Computed values

Crystal  Space group  System  Method  Remark  Result
PhSH adsorbed on Si(100)-(2×1), with one Cl on each dimer atom  -  molecular adsorbate, areal density 0.85 nm⁻²  RPBE-D3//r2SCAN+rVV10  not checked against measurements  energy of adsorption, negative when adsorption is favorable -0.35 eV
zinc-blende GaAs  F-43m  vacancy of Ga, charge -1, spin 1, about C3v symmetry, nucleus: Ga with 4 As at 2.44 to 2.47 Å, 2.44 Å from the atom with the most spin, mean of 3 alike  r2SCAN on HSE06 geometries  probably depends on the cell's size  local spin population from Voronoi analysis 0.008 electrons
gaseous Rh(allyl)(CO)2⁺  -  doublet, cation of: (allyl)dicarbonylrhodium  ωB97X-D3(BJ)  -  length of the shortest bond between central Rh and ligand C 2.013 Å; max. central atom-ligand distance d(Rh-C) 2.184 Å; θ(C–Rh–C) 100 degrees; C-Rh-allyl angle 130 degrees
gas-phase dissociation Al(EtCp)Me⁻ (rearranged) → Al(EtCp) + CH3⁻  -  -  ωB97M-V//ωB97X-D3(BJ)  not checked against measurements  dissociation energy D_0 2.01 eV
corundum (Al2O3)  -  fluorine interstitial (F_i), each chemical potential set to the energy per atom of the pure element  rev-vdW-DF2 with HSE06 band edges  a lower state may be missing; not checked against measurements  formation energy ΔE_f with the Fermi level at the center of the bandgap 1.31 eV; most stable charge state with the Fermi level at midgap -1 e
gas-phase silyl group transfer between TiCl4 and SiH2Cl2 producing Ti(SiHCl2)Cl3 and HCl  -  -  ωB97M-V//ωB97X-D3(BJ)  not checked against measurements  enthalpy barrier at 298 K with respect to the free reactants on the singlet potential energy surface 195.5 kJ mol⁻¹
SiC  F-43m  C recoil, PKA bonded to 4 Si, 184-atom supercell, T = 0 K, recoil about 3° off [111] and 68° from the direction to a bonded neighbor, impact parameter 1.6 Å with the Si atom 3.2 Å ahead  r2SCAN molecular dynamics  not checked against measurements; from the kinematics of one head-on collision with a free atom  minimum hydrogen ion kinetic energy to reach the recoil threshold for any stable defect 68.9 eV; minimum helium ion kinetic energy to reach the recoil threshold for any stable defect 26.3 eV; minimum boron ion kinetic energy to reach the recoil threshold for any stable defect 19.8 eV; minimum fluorine ion kinetic energy to reach the recoil threshold for any stable defect 20.8 eV; minimum argon ion kinetic energy to reach the recoil threshold for any stable defect 27.7 eV; minimum arsenic ion kinetic energy to reach the recoil threshold for any stable defect 41.4 eV
free-standing (010) slab of polar orthorhombic (Pca21) Hf0.5Zr0.5O2 with 3 cation layers  -  polar axis along c, alternating Hf and Zr planes, clean surfaces  r2SCAN+rVV10  not checked against measurements; it may have no barrier to the lower form; only metastable  average bond length d_avg in cation layer 1 counted from the side where the vacuum level is higher 2.046 Å; average bond length d_avg in cation layer 2 counted from the side where the vacuum level is higher 2.137 Å; average bond length d_avg in cation layer 3 counted from the side where the vacuum level is higher 2.078 Å
loss of one Cl atom from adsorbed AlHCl to the Al/Sc-terminated Al3Sc(111) surface, leaving AlH* and Cl*  -  -  rev-vdW-DF2  this method puts whole depositions too far uphill  reaction energy E_rxn, non-interacting separate adsorbates 0.06 eV
aq. HO2⁻ oxidation of GeH(SiH3)F-SiH3 (Ge-Si bond, cluster model for SiGe)  -  multistep oxidation in 1 M etchant with 3 extra explicit solvent waters  ωB97M-V/C-PCM//B3LYP-D4  this method missed its lab check; ωB97M-V's barriers for Ge and SiGe are far above those from measured etch rates  ΔG‡(25 °C, largest rise from reactants or any earlier minimum, incl. off-path) 42.4 kJ mol⁻¹; log10 of the pseudo-first-order Eyring rate constant per bond in s⁻¹ at 25 °C and 1 mol/L etchant 5.4
SiMe3(OH) adsorbed on bare anatase TiO2(101)  -  molecular adsorbate, areal density 0.86 nm⁻²  HSE06-D3//r2SCAN+rVV10  not checked against measurements  energy of adsorption, negative when adsorption is favorable -1.42 eV
CHC* on Rh(111)  -  A = 1.01 nm²  rev-vdW-DF2  the surface itself rearranges  work function at an adsorbate density of 9.9 nm⁻² 3.72 eV; mean net charge per adsorbate from Bader analysis, coverage 9.9 per nm² -0.39 e
first saddle point along the path for aqueous-phase Si–N cleavage by OH⁻ in a SiF3–NHSi(OH)3 cluster representing silicon nitride  -  3 further explicit waters, etchant at 1 mol/L, associative path; at this point: Si-O forms and H transfer  ωB97M-V/SMD//B3LYP-D4  -  WBI of the Si–N bond to the leaving group 0.86; intrinsic atomic orbital (IAO) charge on the Si center 2.04 e; IAO partial charge of the leaving nitrogen atom -1.23 e; Si-O WBO (bond being formed) 0.11
thermal ALD of RuAl on Al-terminated RuAl(100) from Ru(acac)2(CO)2, then Al(N(CH3)2)3, then H2  -  doses: 10 Pa for 2 s then 100 Pa for 10 s then 100 Pa for 10 s, with 5 s purges, acac: acetylacetonate  a mean-field microkinetic model on r2SCAN+rVV10//rev-vdW-DF2 (worse than guessing on published processes)  this model missed its lab check; the model has no sink for the precursor's carbon, so any that stays limits growth; saturation is unsure, as dense layers rebuild the surface; no growth of RuAl, with solid Al2O3 favoured; that may be false, as this functional puts deposition too far uphill  net Al deposition per ALD cycle at 100 °C 0.00 atoms/nm²; net Ru deposition per ALD cycle at 100 °C 0.00 atoms/nm²; net Al deposition per ALD cycle at 300 °C 0.00 atoms/nm²; net Ru deposition per ALD cycle at 300 °C 0.00 atoms/nm²
amorphous InGaZnO_x (In/Ga/Zn molar ratio 4/2/3)  -  Ga atom (neighbours O at 1.87, 1.89, 1.93 and 1.94 Å; H at 1.81 Å; nearest metal In at 3.02 Å; 1.81 Å from the defect) at interstitial H (charge -1; as H on metal; nearest metals Ga at 1.8 Å, In at 1.8 Å, Zn at 2.5 Å, In at 2.8 Å and Ga at 2.8 Å)  r2SCAN  not checked against measurements; a learned potential made the glass; usually not the lowest form at this charge; without the cell's charged background, about 0.2 eV higher per unit of positive charge; with the core hole its sign may differ  initial-state Ga 1s core-level binding energy shift relative to the Ga average in the defect-free film 0.22 eV; initial-state Ga 1s core-level binding energy shift relative to the same atom in the defect-free structure -0.13 eV
t-ZrO2  -  aluminum substituting for zirconium (AlZr), each chemical potential set to the energy per atom of the pure element  HSE06  a hybrid suits this metal reservoir poorly; not checked against measurements  formation energy ΔE_f with the Fermi level at the center of the bandgap 3.20 eV; most stable charge state with the Fermi level at midgap -1 e; formation energy at the VBM for charge state +1 2.88 eV; formation energy at the VBM for charge state -1 6.07 eV